First-principles data

r2SCAN+rVV10 predicts that Rb$_2$CeY$_2$S$_6$ [C2/m, no. 12] has an electron density of states mass of 35 m_e, an effective density of conduction states at 300 K of 5.3e+21 per cm³, a distance to the next conduction band of 0.15 eV, a hole mass of 1.9 m_e, a hole density of states mass of 5.4 m_e and an effective density of valence states at 300 K of 3.1e+20 per cm³.

r²SCAN gives Sr2AgNpS5 [Cmc21] an electron density of states mass of 13 m_e, an effective density of conduction states at 300 K of 1.2e+21 per cm³, a distance to the next conduction band of its spin of 0.05 eV, a hole mass of 2.8 m_e, a hole density of states mass of 3.2 m_e and an effective density of valence states at 300 K of 1.4e+20 per cm³.

r²SCAN gives Zr2ON2 [P1] an electron density of states mass of 0.71 m_e, an effective density of conduction states at 300 K of 1.5e+19 per cm³, a distance to the next conduction band of 0.54 eV, a hole mass of 2.0 m_e, a hole density of states mass of 3.5 m_e and an effective density of valence states at 300 K of 1.6e+20 per cm³.

r²SCAN predicts that Cu$_2$InAlSe$_2$S$_2$ [P1, no. 1] has an electron density of states mass of 0.16 m_e, an effective density of conduction states at 300 K of 1.6e+18 per cm³, a distance to the next conduction band of 1.31 eV, a hole mass of 0.95 m_e, a hole density of states mass of 1.6 m_e and an effective density of valence states at 300 K of 5.1e+19 per cm³.